First-principles data

r²SCAN predicts that Bi2Cd3In2Mg (Fmmm) (remark: doubtful: the cell and its end members may not have kept one structure) has an enthalpy of mixing ΔH_mix from the P4/mmm end members Mg2InBi and Cd2InBi of -11.00 meV per atom.